DFT results

* bare Ir(111), Al atom (in C4H10AlO; bonded to O and C, and to 2 Ir of the surface) of the adsorbed product of the step AlMe2(OiPr) → AlMe(OiPr)* + Me*, coverage 0.98 per nm²: r2SCAN+rVV10 (remark: the product may have lower forms) interatomic distance between bonded Al and O atoms 1.80 angstrom, interatomic distance between bonded Al and C atoms 1.95 angstrom, length of the shortest bond from aluminum to surface iridium 2.51 angstrom, longest Al–Ir(surf) bond length 2.54 angstrom, height h above the top non-H atom of the adsorbate-free slab 2.1 angstrom